Simulation summary

crystal  space group  method  remark  net moment [μB per atom]
NaLi<sub>2</sub>LaBi<sub>2</sub>  P-3m1  r2SCAN+rVV10  -  0.0
Bi<sub>2</sub>O<sub>2</sub>Se (bismuth oxyselenide)  I4/mmm  optB86b-vdW  -  0.0
Ga14AlTiO24  P1  r²SCAN  the magnetic order is undecided  0.0
RuAuSb<sub>6</sub>  C2/m  r2SCAN+rVV10  -  0.0
Pt2Cu  C2/m  r²SCAN  -  0.0
Pb<sub>5</sub>Bi<sub>2</sub>Te<sub>8</sub>  P-3m1  HSE  -  0.0
Nb3Mo2Ru  P4/mmm  r²SCAN  -  0.0
PdGeSb  P2<sub>1</sub>/c  r2SCAN+rVV10  -  0.0
ScAsTe  Pnma  r2SCAN+rVV10  -  0.0
La<sub>5</sub>N<sub>4</sub>F  Immm  r²SCAN  -  0.0
Ba<sub>8</sub>Ta<sub>7</sub>O<sub>24</sub>  P-3m1  r²SCAN  -  0.0
Ga<sub>2</sub>TeSe<sub>2</sub>  I4<sub>1</sub>md  r2SCAN+rVV10  -  0.0
MnSc<sub>2</sub>O<sub>4</sub>  Fd-3m  r2SCAN+U  -  0.0
antiperovskite MgCo3C  Pm-3m  r²SCAN  -  0.0
Bi<sub>5</sub>Pt<sub>2</sub>O<sub>12</sub>  C2/m  r²SCAN  -  0.0
Ti<sub>3</sub>Nb<sub>13</sub>  Pm-3m  r²SCAN  -  0.2